Simulation summary

formula	system	functional	remark	segregation energy from the same sort of site in bulk TiSi2 (negative if bound) (most stable site) [eV]
interstitial O at the (101) twin boundary of C54-TiSi2	1.24 solute atoms per nm², axes named a < b < c	RPBE	not checked against measurements	-0.39